Calculated properties

When cubic K2O6PuY (Fm-3m) is calculated with r2SCAN+U, the mean Bader basin volume V_Bader of K is 18.1 Å3, the mean Bader basin volume V_Bader of Y is 12.4 Å3, the mean Bader basin volume V_Bader of Pu is 12.8 Å3 and the mean Bader basin volume V_Bader of O is 15.2 Å3.
We ran r2SCAN meta-GGA on tetragonal Ag5CaLa4 (P4/mmm) and found that its ε2^inter(0.5 eV) is 61, its ε2^inter(0.75 eV) is 39, its ε2^inter(1 eV) is 24, its ε2^inter(1.25 eV) is 18, its ε2^inter(1.5 eV) is 13 and its ε2^inter(2 eV) is 11.
We ran r2SCAN meta-GGA on monoclinic Ca4Mg3Zn2 (C2/m) and found that its mean Bader basin volume V_Bader of Ca is 19.7 Å3, its mean Bader basin volume V_Bader of Mg is 28.2 Å3 and its mean Bader basin volume V_Bader of Zn is 46.8 Å3.
We ran r2SCAN meta-GGA on Nb5Si3B (P63/mcm) and found that its ε2^inter(3 eV) is 16 and its ε2^inter(5 eV) is 13.
We ran r2SCAN+rVV10 on L-cysteine form I (C3H7NO2S) and found that its N-site Vzz is 2.67 ×10²¹ V/m², its electric field gradient asymmetry η at the nitrogen nucleus is 0.54, its unsigned quadrupole coupling constant (QCC) of N is 1.32 MHz, its highest N NQR frequency is 1.17 MHz, its S-site Vzz is -22.6 ×10²¹ V/m² and its electric field gradient asymmetry η at the sulfur nucleus is 0.72.
We ran r2SCAN meta-GGA on orthorhombic CuPd6Zn5 (Cmmm) and found that its formation energy is -0.54 eV per atom.
When orthorhombic Ba2O4Th (Pbam) is calculated with r2SCAN meta-GGA, the electron effective mass mn* (density of states) is 0.74 m₀, the effective density of states at the conduction band edge at 300 K is 1.6e+19 per cm³, the energy separation between the two lowest conduction bands is 0.51 eV, the hole mass is 6.4 m₀, the valence-band density-of-states effective mass is 9.4 m₀ and the VB effective density of states at 300 K is 7.2e+20 per cm³.
We ran r2SCAN+rVV10 on Rb2N2Se (C2/c) and found that its convex hull distance ΔE_hull is 0.0 meV per atom, its energy of cohesion is 3.59 eV per atom and its mass density is 3.50 g/cm3.
When rhombohedral BaMnO8Se2 (R-3) is calculated with r2SCAN+U, the Pugh ratio (K/G) is 1.85, the speed of longitudinal sound waves is 4.36 km/s, the S-wave velocity VS is 2.44 km/s, the Debye-averaged speed of sound is 2.72 km/s, the TD is 334 K and the minimum lattice thermal conductivity κ_min is 0.88 W/(m·K).
When cubic SSc3Se3 (I4132) is calculated with r2SCAN meta-GGA, the mean net atomic charge of Sc from Bader analysis is 1.74 e, the mean net atomic charge of Se from Bader analysis is -1.23 e and the mean net atomic charge of S from Bader analysis is -1.52 e.
When triclinic C14H28N2O12Zn (P-1) is calculated with r2SCAN+rVV10, the convex hull distance ΔE_hull is 96 meV per atom, the energy of cohesion is 4.47 eV per atom and the mass density is 1.68 g/cm3.
We ran r2SCAN meta-GGA on MgZr6Sn (P-6m2) and found that its DOS at the Fermi level (SOC included) is 0.44 per eV per atom.
When hexagonal IrSe2Ti6 (P-62m) is calculated with r2SCAN meta-GGA, the real permittivity ε′ at 633 nm is -4.4 and the ε2 at 633 nm is 29.
We ran r2SCAN+rVV10 on orthorhombic antimony sulfochloride (SbSCl) (Pnma) and found that its average electron effective mass is 0.65 m₀.
We ran r2SCAN meta-GGA on hexagonal In2Pd3 (P63/mmc) and found that its DOS(EF) is 0.26 per eV per atom.
We ran r2SCAN meta-GGA on Rb3VO(CO3)(O2)2 (Cm) and found that its hole mass 13° off the ab-plane normal is 19 m₀ and its hole eff. mass (b direction) is 40 m₀.